wurtzite GaN alloyed with Li and Hf at 8.33% and 16.7% of the cation sites, respectively (cell and ions relaxed to zero stress, one Ga₃₆Hf₈Li₄N₄₈ SQS cell, single ferroelectric domain) was studied in HSE06 (remark: the same calculation in r2SCAN+rVV10 missed its lab check), where its d33 piezoelectric coefficient equals 8.5 pm/V, its d31 piezoelectric coefficient equals -3.1 pm/V, its d15 piezoelectric coefficient equals -3.2 pm/V and its clamped-film piezoelectric coefficient d33,f along c equals 6.02 pm/V.
Within HSE06 (partly with r²SCAN force constants) + T-matrix and Boltzmann transport, a W interstitial in 4H-SiC (4H, charge q = 0, isotropic average) (remark: the same calculation in r2SCAN missed its lab check; from a small supercell, whose images affect the defect strongly) is found to have a κph (T = 300 K, n_def = 1 × 10¹⁷ cm⁻³) of 463 W m⁻¹ K⁻¹, a lattice thermal conductivity κL (300 K, 1e18 defects/cm³) of 411 W m⁻¹ K⁻¹, a phonon contribution to the thermal conductivity at 300 K with 1 × 10¹⁹ defects per cm³ of 268 W m⁻¹ K⁻¹ and a phonon thermal conductivity at 300 K and a defect density of 1 × 10²⁰ cm⁻³ of 105 W m⁻¹ K⁻¹.
O vacancy in amorphous In–Ga–Zn–O with a cation ratio In:Ga:Zn of 1:3:2 (168-atom cell, configuration 7, Fermi energy at the conduction band edge, ½O₂ reference) was studied in r2SCAN (remark: a learned potential made the glass; not checked against measurements), where its E_f + Em (lowest formation energy, long-range migration barrier), q = +2 equals 4.25 eV.
A Cl atom (in C3H7Cl2Si; bonded to Si; one of 2 alike) of the adsorbed product of the step N-H* + Si(nPr)Cl3 → N-Si(nPr)Cl2* + HCl on (0001) surface of β-Si₃N₄ with NH₂ and NH coverages of 6.0 and 6.0 nm⁻² (0.67 nm⁻² coverage) was studied in PBEsol ΔSCF on r²SCAN+rVV10 geometries (remark: not checked against measurements; the product may have lower forms), where its core-level Cl 2p3/2 binding-energy shift (relative to Cl bonded to Si in gaseous Si(nPr)Cl3) equals -2.19 eV.